Computed values

Task: estimate the r2SCAN meta-GGA result for a gallium dopant on a zinc site (GaZn) (site 3 of 3) in monoclinic Zn3PBrI2 (Pm) (1 out of 12).
Answer: lattice parameter a 6.885 Å, unit cell dimension b 4.068 Å, unit cell dimension c 7.259 Å, average distance from the dopant site to its 2 nearest neighbors 2.384 Å and ΔV_atom/V_atom 1.685 %

Task: estimate the HLE17 result for cubic Ra2CaSeO6 (Fm-3m).
Answer: calculated gap between the highest occupied and lowest unoccupied levels 2.337 eV

Task: estimate the DFT (PBEsol) result for a nitrogen dopant on an oxygen site (NO) (site 5 of 5) in triclinic NaTePO5 (P-1) (1 out of 20).
Answer: total spin moment per cell 1 μ_B and maximum spin magnetic moment on a single atom 0.368 μ_B

Task: estimate the DFT (PBEsol) result for a neutral lead antisite on the palladium site (PbPd) in cubic Cs2PbPdCl6 (Fm-3m) (simulation box of 40 atoms).
Answer: DOS near EF (about ±0.4 eV) 0.265 states/eV per atom

Task: estimate the DFT (PBEsol) result for orthorhombic TaTi7N4 (Imma) (intermediate pair configuration) (remark: doubtful).
Answer: pairwise interaction energy ΔE_int (positive = repulsive) 0.038 eV

Task: estimate the DFT (PBEsol) result for a (0001)-oriented film of MgAg3Zn3 (approximately 9 Å thick, indexed in the ordered unit cell, with Cu on the outermost Ag sites).
Answer: average nearest-neighbour interatomic distance 2.609 Å, thickness d from the bottommost to the topmost atom 7.018 Å and shortest interatomic distance between a substituted site and the remainder of the film 2.540 Å

Task: estimate the HSE06 hybrid DFT result for monoclinic Rb4NiO4 (C2/m).
Answer: DOS near EF (about ±0.4 eV) 0.003 states/eV per atom and maximum spin magnetic moment on a single atom 1.126 μ_B

Q: What does r2SCAN meta-GGA give for a vanadium dopant on a niobium site (site 2 of 2) in orthorhombic TaNb2N3 (Imm2) (1 out of 8)?
A: The DOS near EF (about ±0.4 eV) is 0.107 states/eV per atom.